Calculated properties

Q: What does rev-vdW-DF2 give for RhF₆ on the (111) surface of rhodium precovered with 5.0 C₂H₅ species per nm² (surface cell area 1.01 nm²)?
A: The shortest bond from adsorbate F to surface Rh is 2.08 Å and the longest Rh-F bond length within the adsorbate is 2.03 Å.